DFT results

With r²SCAN+U, we obtain for ZnNiF5 (C2/c, no. 15) a net moment of 0.0 μB/atom.
Calculations on LuNiP (P-6m2, no. 187) with r²SCAN yield a net moment of 0.0 μB/atom.
With r²SCAN+rVV10, we obtain for LiAuCl2 (P63/mmc, no. 194) a net moment of 0.0 μB/atom.
With r²SCAN+rVV10, we obtain for YAuTe2 (P-3m1, no. 164) a net moment of 0.0 μB/atom.
Calculations on SmMgCu (P-62m) with r²SCAN (remark: 4f moments left out) yield a net moment of 0.0 μB/atom.
Calculations on CdClF (P4/nmm, no. 129) with r²SCAN yield a net moment of 0.0 μB/atom.
With r²SCAN+U+rVV10, we obtain for NiVOF5 (P1, no. 1) a net moment of 0.0 μB/atom.
With r²SCAN+rVV10, we obtain for CoFe2Se4 (I-42m, no. 121) a net moment of 0.4 μB/atom.
With r²SCAN, we obtain for Au3Cd (I4/mmm, no. 139) a net moment of 0.0 μB/atom.
Calculations on CaMnO3 (R-3, no. 148) with r²SCAN yield a net moment of 0.0 μB/atom.
With r²SCAN, we obtain for Os3Sb2As4 (P21, no. 4) a net moment of 0.0 μB/atom.
Calculations on (PBrCl3)(I3) (P21/m, no. 11) with r²SCAN+D4 yield a net moment of 0.0 μB/atom.
With r²SCAN+U, we obtain for SrLaCuFeO5 (Pmmm, no. 47) a net moment of 0.0 μB/atom.
Calculations on BaPt2Cd2 (I4/mmm, no. 139) with GGA-PBE yield a net moment of 0.0 μB/atom.
Calculations on CsFeF3 (C2/c, no. 15) with r²SCAN+U yield a net moment of 0.3 μB/atom. Measurements on CsFeF3 (6H, P63/mmc) find a saturation moment per atom of 0.28 μB.
Calculations on Li2BeGe (P63/mmc, no. 194) with r²SCAN yield a net moment of 0.0 μB/atom.
Calculations on Li2AgF4 (Aea2, no. 41) with r²SCAN yield a net moment of 0.0 μB/atom.
Calculations on Rb2Cu3AlF12 (C2, no. 5) with r²SCAN yield a net moment of 0.0 μB/atom.
Calculations on TlMoF4 (I41md, no. 109) with r²SCAN+U yield a net moment of 0.0 μB/atom.
Calculations on ordered AuI0.5Br0.5 (C2/m, no. 12) with r²SCAN+D4 yield a net moment of 0.0 μB/atom.
With r²SCAN, we obtain for Si3O4Br2Cl2 (I-4, no. 82) a net moment of 0.0 μB/atom.
Calculations on KBiFe2O5 (C2/c, no. 15) with r²SCAN+U yield a net moment of 0.0 μB/atom.
With r²SCAN, we obtain for LaFe4Co8 (I4/mmm, no. 139) a net moment of 1.9 μB/atom.
With r²SCAN, we obtain for CePdP (P63/mmc) a net moment of 0.0 μB/atom.